Computed values

We ran ωB97X-D3(BJ) on the product complex (PC) for the ligand exchange Sn(CH3)Cl3(g) + Al(CH3)3(g) → Sn(CH3)2Cl2(g) + Al(CH3)2Cl(g) (singlet state) and found that its Al-Cl internuclear distance for the bond formed in going from reactants to products is 2.20 Å and its aluminum-chlorine bond order from Mayer analysis for the bond that the reaction forms is 0.82.
We ran ωB97M-V//ωB97X-D3(BJ) on the gas-phase dissociative electron attachment e⁻ + ScCl3(NMe3) → ScCl3⁻ + NMe3 (remark: not checked against measurements) and found that its thermochemical threshold at 0 K is -0.08 eV.